| compound | space group | method | calculated bandgap [eV] |
|---|---|---|---|
| CaO3Sr2 | P-3m1, trigonal | evGW0@r2SCAN | 5.57 |